First-principles data

According to r²SCAN with independent particles and HSE06's gap, Zn$_4$Sn$_2$SeS$_3$Cl$_8$ (space group No. 13) (gap: HSE06, wavelength: 589, thickness: 500) has an absorption coefficient at 589 nm of 0.00 per μm, a limiting solar efficiency of a film 500 nm thick of 7.1 % and an electronic permittivity by independent particles of 3.88.
According to r²SCAN+rVV10 with independent particles and HSE06's gap, Na$_2$S$_3$ (sodium trisulfide) (space group No. 15) (gap: HSE06, wavelength: 589, thickness: 500) has an absorption coefficient at 589 nm of 0.00 per μm, a limiting solar efficiency of a film 500 nm thick of 6.2 % and an electronic permittivity by independent particles of 4.35.